DFT-LDA predicts that Ni6Ga4AlIn [I4/mmm] (remark: doubtful: it includes the strain energy of another functional's geometry) has an energy of mixing from Ni3Ga2Al and Ni3Ga2In in the P4/mmm structure of 22.74 meV/atom.